1. dissociation of adsorbed RuO4 into adsorbed RuO3 and O on O-precovered Ru(0001) (5.9 O atoms per nm²), A = 1.02 nm²: rev-vdW-DF2 (remark: this method missed its lab check on clean surfaces' barriers; a bond is so stretched that an adsorbate may be little more than its pieces; an adsorbed state may be short-lived; a ligand has nearly left the adsorbed molecule; no saddle was found on the path) barrier along the proposed path, relative to the adsorbed reactant 0.00 eV